CrReFeAl (space group Pmmm, no. 47) | HSEsol | calculated bandgap energy 0.0 eV
ScAlN2 (space group P-4m2), +2% biaxial strain in the (110) plane | DD-RSH-CAM | calculated bandgap energy 3.9 eV
Pt5SiP (space group P4/mmm, no. 123) | HSE (remark: doubtful: it includes the strain energy of another functional's geometry) | E_form -0.5 eV atom⁻¹
LiSr2AuO4 (space group P4/mmm) | r²SCAN | ρ 6.585 g/cm^3 | mean nearest-neighbor separation 2.177 angstrom | a-axis lattice constant 5.716 angstrom | lattice parameter c 3.420 angstrom | average distance from the Au site to its 4 nearest neighbors 2.019 angstrom